{"compound": "a-InGaZnO4", "system": "O atom (bonded to 1 In, 1 Ga and 1 Zn; 3.41 Å from the defect) at an O vacancy (charge 0; the missing O was bonded to 1 In, 2 Ga and 1 Zn; nearest metals In at 1.6 Å, Zn at 2.0 Å, Ga at 2.3 Å, Ga at 2.5 Å and Ga at 2.8 Å)", "method": "r2SCAN", "remark": "such values missed their lab check; a learned potential made the glass", "quadrupole coupling C_Q of ¹⁷O [MHz]": 5.19, "field-gradient asymmetry η": 0.31}